Calculated properties

Formula & Symmetry & System & Method & Result \\
\hline
cubic Ba$_{2}$IrO$_{6}$ & Fm$\bar{3}$m, No. 225 & +3% equibiaxial strain in (110) & GGA-PBEsol & D(E) averaged from about 0.2 eV below to about 0.2 eV above E$_{F}$ 0.602 states/eV per atom; strain energy per atom 7.848 meV/atom; direction-averaged in-plane stress σ$_{ip}$ (positive for tension) 2.764 GPa \\
tetragonal CsCd$_{4}$Bi$_{3}$ & P4/mmm, No. 123 & - & r²SCAN & D(E) averaged from about 0.2 eV below to about 0.2 eV above E$_{F}$ 0.112 states/eV per atom \\
WZn7 & Fm-3m & - & HSEsol & D(E) averaged from about 0.2 eV below to about 0.2 eV above E$_{F}$ 0.182 states/eV per atom \\
MgTi3Co4 & R-3m & - & rVV10+SOC & D(E) averaged from about 0.2 eV below to about 0.2 eV above E$_{F}$ 0.524 states/eV per atom; largest local magnetic moment (spin contribution) 0.780 Bohr magnetons; maximum absolute local orbital moment 0.030 Bohr magnetons \\
MnP-type zirconium monotelluride & Pnma, No. 62 & - & SCAN & D(E) averaged from about 0.2 eV below to about 0.2 eV above E$_{F}$ 0.394 states/eV per atom \\
orthorhombic HfSc$_{2}$Pt$_{2}$Ag$_{3}$ & Amm2, No. 38 & external pressure of 5 GPa & GGA-PBEsol & D(E) averaged from about 0.2 eV below to about 0.2 eV above E$_{F}$ 0.562 states/eV per atom \\
NaCl-type gallium phosphide & - & - & HSE06 & D(E) averaged from about 0.2 eV below to about 0.2 eV above E$_{F}$ 0.453 states/eV per atom; ⟨v$_{F}$⟩ 8.786 10⁵ m/s \\
PuSe & Pm-3m & - & LDA & D(E) averaged from about 0.2 eV below to about 0.2 eV above E$_{F}$ 2.331 states/eV per atom; ⟨v$_{F}$⟩ 1.165 10⁵ m/s; spin polarisation in the vicinity of the Fermi level 86.69 %; modulus of rigidity (Hill average) 47.97 GPa; VRH Young's modulus 123.3 GPa; elastic stiffness constant C$_{11}$ 152.7 GPa \\
tetragonal Ba$_{2}$ScBiN$_{6}$ & P4/mmm, No. 123 & under uniaxial strain of +2.4% in the [110] direction & AM05 & D(E) averaged from about 0.2 eV below to about 0.2 eV above E$_{F}$ 1.072 states/eV per atom \\
monoclinic Zr$_{2}$Ta$_{2}$C$_{3}$ & C2/m, No. 12 & external pressure of 3 GPa & GGA-PBEsol & D(E) averaged from about 0.2 eV below to about 0.2 eV above E$_{F}$ 0.285 states/eV per atom \\
Ti5VSn2O2 & Amm2 & at 3 GPa & r²SCAN & D(E) averaged from about 0.2 eV below to about 0.2 eV above E$_{F}$ 0.637 states/eV per atom \\
tetragonal Hf$_{2}$Mn & I4/mmm, No. 139 & using the Ta$_{2}$Mn cell parameters & LDA (VWN) & D(E) averaged from about 0.2 eV below to about 0.2 eV above E$_{F}$ 1.249 states/eV per atom; ⟨v$_{F}$⟩ 2.814 10⁵ m/s \\